First-principles data

crystal	system	theory	remark	fault energy [mJ/m²]
intrinsic fault in the stacking of the (111) planes of a random zincblende Ga0.5In0.5Sb alloy	no segregation	HSE06 on r2SCAN geometries	the same calculation in r2SCAN missed its lab check	35.3